DFT results

1. TaSe3(001)/ferroelectric orthorhombic HfO2(110) stack: r²SCAN+rVV10 shortest interatomic distance across the interface 2.82 Å, dipole potential step across the interface 0.15 eV
2. ScAl3(110)/Sb2Se3(100) stack: r²SCAN+rVV10 shortest interatomic distance across the interface 2.64 Å, dipole potential step across the interface -0.92 eV
3. VTc(110)/cubic LaAlO3(110) stack: r²SCAN+rVV10 shortest interatomic distance across the interface 1.91 Å, dipole potential step across the interface 1.17 eV
4. Mo(110)/Bi2Sn2O7(110) stack: r²SCAN+rVV10 shortest interatomic distance across the interface 2.04 Å, dipole potential step across the interface 0.68 eV
5. As(0001)/Ca3SnO(110) stack: r²SCAN+rVV10 shortest interatomic distance across the interface 2.75 Å, dipole potential step across the interface 2.29 eV
6. Nb(110)/PdSe2(001) stack: r²SCAN+rVV10 shortest interatomic distance across the interface 2.56 Å, dipole potential step across the interface -0.16 eV
7. Co2Si(100)/Cu2ZnGeSe4(101) stack: r²SCAN+rVV10 shortest interatomic distance across the interface 2.24 Å, dipole potential step across the interface -0.95 eV
8. Fm-3m TiC(100) on I4/mmm Nd2O2Te(103): r²SCAN+rVV10 shortest interatomic distance across the interface 1.99 Å, dipole potential step across the interface 0.58 eV
9. V3B2(100)/FeP2(001) stack: r²SCAN+rVV10 shortest interatomic distance across the interface 1.96 Å, dipole potential step across the interface -1.27 eV
10. NiSi2(110)/Ba2NF(10-14) stack: r²SCAN+rVV10 shortest interatomic distance across the interface 1.72 Å, dipole potential step across the interface 3.29 eV
11. NiAl(110)/In6S7(100) stack: r²SCAN+rVV10 shortest interatomic distance across the interface 2.23 Å, dipole potential step across the interface 0.18 eV
12. cubic TaN(100)/AlSb(100) stack: r²SCAN+rVV10 shortest interatomic distance across the interface 2.01 Å, dipole potential step across the interface -1.74 eV
13. TiSi2(001) (Fddd)/SiS2(100) stack: r²SCAN+rVV10 shortest interatomic distance across the interface 2.51 Å, dipole potential step across the interface -0.50 eV
14. Pm-3m YbHg(100) on Ibam SiSe2(010): r²SCAN+rVV10 shortest interatomic distance across the interface 2.83 Å, dipole potential step across the interface -1.33 eV
15. P-3m1 Sc2C(01-11) on F-43m ScPdSb(110): r²SCAN+rVV10 shortest interatomic distance across the interface 2.20 Å, dipole potential step across the interface -0.85 eV
16. Sr2Nb5O9(001)/MgF2(100) stack: r²SCAN+rVV10 shortest interatomic distance across the interface 2.02 Å, dipole potential step across the interface -0.81 eV
17. Bi(0001)/GeS2(001) stack: r²SCAN+rVV10 shortest interatomic distance across the interface 3.34 Å, dipole potential step across the interface -0.08 eV
18. P63/mmc Ti3Al(10-10) on F-43m BAs(110): r²SCAN+rVV10 shortest interatomic distance across the interface 2.28 Å, dipole potential step across the interface -0.35 eV
19. CaAg(001)/AlAs(110) stack: r²SCAN+rVV10 shortest interatomic distance across the interface 2.58 Å, dipole potential step across the interface -1.48 eV
20. Ti(10-11)/orthorhombic BaTiO3(100) stack: r²SCAN+rVV10 shortest interatomic distance across the interface 1.99 Å, dipole potential step across the interface -0.27 eV